Calculated properties

Calculations on Lu7Pt16Cu8Al (P4/mmm) with r2SCAN yield a magnetic moment of 0.00 μB per atom.